Simulation summary

Q: What does r2SCAN give for ScRh6P4 in P-6, hexagonal?
A: The volume is 14.0 A^3/atom.

Task: estimate the r2SCAN+rVV10 result for ZnCr2O2Cl4 in Cm, monoclinic.
Answer: D_calc 3.30 g/cm³, signed distance to the hull of all other phases (positive above) 30 meV atom⁻¹ and cohesive energy per atom 4.07 eV atom⁻¹

Q: What does PBE give for Dy3Au8In5 in Pm-3m, cubic?
A: The formation energy from the elements is -0.56 eV atom⁻¹.

Q: What does r2SCAN give for Ta3Co2 in P4/mbm?
A: The D_calc is 14.66 g/cm³, the signed distance to the hull of all other phases (positive above) is 178 meV atom⁻¹, the cohesive energy per atom is 6.68 eV atom⁻¹ and the total DOS at the Fermi energy is 0.85 per eV per atom.

Q: What does r2SCAN+U+rVV10 give for CsMnF4 in P4/mbm, tetragonal?
A: The D_calc is 4.55 g/cm³ and the signed distance to the hull of all other phases (positive above) is 16 meV atom⁻¹.

Q: What does r2SCAN give for Yb2U3O2N3 in I4/mmm?
A: The site magnetic moment (max.) is 1.57 Bohr magnetons, the magnetic polarization J is 0.00 T, the abs(P(EF)) is 0.0 % and the energy by which FM order is favored over the best competing order is -6 meV per magnetic atom.

Q: What does r2SCAN+D4 give for AlAsO3 in R-3, rhombohedral?
A: The calculated difference between the minimum direct gap and the fundamental band gap of the freestanding monolayer is 0.44 eV, the ionisation energy of a free-standing layer is 6.14 eV, the vacuum level offset ΔE_vac between the two sides of an isolated layer is 0.00 eV, the calculated band gap increase from bulk to freestanding monolayer is 0.96 eV and the net magnetic moment per unit area of a freestanding monolayer is 0 μB per nm².

Task: estimate the PBE result for WAlGe in I4mm, tetragonal.
Answer: magnetic moment 0.00 μ_B/atom